DFT results

## trigonal Ag<sub>5</sub>Cu<sub>4</sub> (No. 157), (10-10) surface, 12.4 Å film
DFT-LDA results
work function: 4.6 eV

## hexagonal Mg<sub>3</sub>RuPd<sub>2</sub>Sn<sub>3</sub> (No. 189), (10-10) surface, 19.7 Å film
r2SCAN+SOC results
work function: 4.3 eV

## Cu2MnSiS4 (I-42m), (100) surface, 7.9 Å film
HSE06 hybrid DFT results
remark: doubtful
work function: 6.5 eV

## LaIrGe<sub>2</sub>, (001) film, about 9 Å thick, with Pt for the outermost Ir
BEEF-vdW results
work function: 4.1 eV

## Zr<sub>2</sub>NbSe<sub>6</sub>, I<sub>Se</sub> (next to 1 Nb and 2 Zr) in a sheet, 1 in 18
HSEsol results
remark: doubtful
work function: 5.0 eV

## monoclinic Ag<sub>3</sub>Al (No. 12), (100) surface, 8.0 Å film
DFT (PBEsol) results
work function: 4.4 eV

## hexagonal MnCu<sub>4</sub>In (No. 186), (10-10) surface, 12.7 Å film
r2SCAN meta-GGA results
work function: 4.4 eV

## monoclinic Mn<sub>3</sub>Co<sub>2</sub> (No. 12), (100) surface, 8.2 Å film
DFT (PBEsol) results
remark: doubtful
work function: 4.7 eV

## tetragonal AuTlS<sub>2</sub> (No. 127), (100) surface, 14.8 Å film
vdW-DF3-opt2 results
work function: 5.3 eV

## Ti2Mo3 (C2/m), (100) surface, 6.3 Å film
r2SCAN+rVV10 results
work function: 3.5 eV

## PtSSe, As substituting for Se (site 2 of 3) in a sheet, 1 in 9
DFT (PBEsol) results
remark: doubtful
work function: 5.4 eV

## Co<sub>2</sub>AsTe<sub>2</sub>, Sn<sub>As</sub> in a sheet, 1 in 7
r2SCAN meta-GGA results
remark: doubtful
work function: 4.9 eV

## Zr2TaSe6 (R-3), sheet, 1 layer
rVV10 results
work function: 5.1 eV

## cubic MgYScAl (No. 216), (110) surface, 10.0 Å film
HSE06 hybrid DFT results
work function: 3.9 eV

## tetragonal Ag<sub>2</sub>In<sub>2</sub>Sn (No. 127), (101) surface, 6.1 Å film
r2SCAN meta-GGA results
work function: 4.1 eV

## hexagonal HfTiSi (No. 189), (10-10) surface, 6.0 Å film
rev-vdW-DF2 results
work function: 4.0 eV